Task: estimate the r²SCAN result for Mg4In3 (space group I4/mmm).
Answer: plasma frequency 7.47 eV, rms Fermi velocity 11.8 ×10⁵ m/s, resistivity times mean free path 10.7 ×10⁻¹⁶ Ω m², lowest plasma frequency 6.24 eV, highest plasma frequency 8.02 eV and resistivity times mean free path along best axis 9.45 ×10⁻¹⁶ Ω m²